Simulation summary

DFT-PBEsol predicts that Au5 Sr1 in P6/mmm has a K0 of 114 GPa. r²SCAN+D3(BJ)-ATM gives Pd8 Sn3 in C2/m (+3% [100] uniaxial strain) an E_strain of 3.009 meV atom⁻¹ and a longitudinal stress in uniaxial tension (+) or compression (−) of 2.119 GPa. DFT-PBEsol gives C1 Ga1 W2 in P63/mmc (remark: without LO-TO splitting) a highest phonon wavenumber at q = 0 (without LO–TO splitting) of 647 cm^-1. MACE-MPA-0 (machine-learned potential) gives Nb1 O6 Pb2 Y1 in C2/m (remark: without LO-TO splitting) a highest phonon wavenumber at q = 0 (without LO–TO splitting) of 723 cm^-1. DFT-PBEsol predicts that Au2 La3 Sn4 in C2/m has a computed band-gap energy of 0.00 eV. Experimentally, Ga1 In1 O4 Zn1 (R-3m) has a band gap of 3.5 eV (single crystal). r²SCANh predicts that Ga1 In1 O4 Zn1 in R3m has a computed direct gap Eg,dir of 2.662 eV. WC predicts that As2 Cs4 Cu1 In1 in C2/m has a density of states within about 0.2 eV of the Fermi energy of 0.819 states/eV per atom. DFT-PBEsol predicts that Ba1 Ga2 O6 Pb1 in R-3 (remark: doubtful) has a hole effective mass mh* harmonically averaged over directions of 1.991 m0. Measurements on N1 W1 (δ, WC-type, P-6m2) find a formation enthalpy of -24.5 kJ/mol (298 K). DFT-PBEsol gives N1 W1 in P63mc a formation enthalpy of -0.22 eV/atom. PBEsol+DMFT gives Cs1 Se2 Ti1 in C2/c a largest persistent d-electron local moment in the paramagnet of 0.719 μ_B and an instantaneous d-shell moment (maximum over sites) of 1.578 μ_B. DFT-HSE06 predicts that As2 Li3 Lu1 in P-3m1 has a stiffness matrix element C13 of 21.47 GPa, a stiffness matrix element C33 of 126.8 GPa, a stiffness matrix element C44 of 51.48 GPa, a VRH Poisson's ratio of 0.168, a longitudinal acoustic velocity (polycrystalline average) of 4.746 km/s and a S-wave velocity of the polycrystalline material of 2.999 km/s. DFT-PBEsol gives S2 Sc3 Se2 in C2/m (-2% [010] uniaxial strain) a density of states within about 0.2 eV of the Fermi energy of 0.453 states/eV per atom, an E_strain of 2.943 meV atom⁻¹ and a longitudinal stress in uniaxial tension (+) or compression (−) of -2.112 GPa. DFT-r2SCAN gives L21 GdAg2In (+4.5% [110]/[001] shear strain) a computed band-gap energy of 0.00 eV. DFT-PBEsol predicts that Fe1 La2 Rh4 Sb3 in P-4m2 has a stiffness matrix element C13 of 118.0 GPa, a stiffness matrix element C33 of 198.1 GPa, a stiffness matrix element C44 of 51.43 GPa, a largest on-site spin moment of 2.865 μ_B, a VRH Poisson's ratio of 0.350 and a longitudinal acoustic velocity (polycrystalline average) of 4.610 km/s. HSEsol gives PtCo3Ni in R3m (remark: doubtful: the cell isn't fully relaxed) a computed band-gap energy of 0.00 eV. DFT-r2SCAN predicts that Ir1 V5 in Cmmm has a density of states within about 0.2 eV of the Fermi energy of 0.735 states/eV per atom.